Simulation summary

Cd$_2$Zn$_2$SSe$_2$Te (space group Amm2) by PBEsol+D3(BJ) (remark: doubtful: it includes the strain energy of another functional's geometry) => formation energy -0.5 eV per atom
Mg2PdAu6 (space group C2/m) by DFT-LDA (remark: doubtful: it includes the strain energy of another functional's geometry) => formation energy -0.4 eV per atom